- tetragonal Cs2AgAuCl6 (space group I4/mmm): DFT (r2SCAN) high-frequency dielectric constant 8.82
- BaSbO3 (space group R-3): DFT (r2SCAN) high-frequency dielectric constant 5.99
- Pb3Sb2Se5Br2 (space group P-3m1): a calculation of effective masses (r2SCAN on HSE06+D3's structure, without spin-orbit coupling) hole effective mass in the lightest direction 0.53 m0, maximum eigenvalue of the hole effective-mass tensor 3.84 m0, energy separation to the next band at the valence band maximum 0.39 eV, minimum CB to CB+1 separation ΔE_min around the CBM 0.43 eV, closest approach in energy of the top valence band to the next lower band around the VBM 0.14 eV
- tetragonal LiPaN2 (space group I41/amd): DFT (r2SCAN) density ρ 7.93 g/cm^3, E_hull (compound itself excluded from the hull) -168 meV atom⁻¹, cohesive energy Ec 5.99 eV per atom
- tetragonal GdCo2B2C (space group I4/mmm): DFT (r2SCAN) formation energy -0.38 eV per atom
- Sn3Bi2Sb6 (space group R-3m): r2SCAN+rVV10 density ρ 7.40 g/cm^3, E_hull (compound itself excluded from the hull) 20 meV atom⁻¹, cohesive energy Ec 2.92 eV per atom, DOS(EF) 0.20 per eV per atom
- hexagonal CaAgP (space group P63/mmc): r2SCAN+rVV10 electron effective mass m* 0.44 m0
- monoclinic IrPdP6 (space group C2/m): DFT (r2SCAN) calculated VBM–CBM gap 0.00 eV
- cubic ScIrAl2 (space group Fm-3m): DFT (PBE) formation energy -0.70 eV per atom
- ThSi2-type YSi2 (space group I41/amd): DFT (PBEsol) intrinsic resistivity at 300 K 25.4 μΩ·cm [measured: YSi2 (phase not stated): resistivity = 69 μΩ cm (298 K)]
- tetragonal Li2BaTiO4 (space group I-42m): DFT (r2SCAN) formation energy -2.87 eV per atom
- cubic Y3Au3Sb4 (space group I-43d): r2SCAN, Reuss's bound at 300 K Reuss bulk modulus KR at 300 K (r2SCAN) 82 GPa
- orthorhombic K2TiS3 (space group Cmcm): hybrid DFT (HSE06) formation energy -1.51 eV per atom
- hexagonal CaCdPb (space group P-62m): PET-OMAD, Reuss's bound at 300 K (on a structure that the potential relaxed and DFT didn't) MLIP-predicted bulk modulus (Reuss average) at 300 K 34 GPa
- triclinic Hg3PoF6 (space group P1): rev-vdW-DF2 average volume per atom 20.4 Å³/atom
- rhombohedral Li2YReO6 (space group R3): DFT (r2SCAN) static dielectric constant 28.6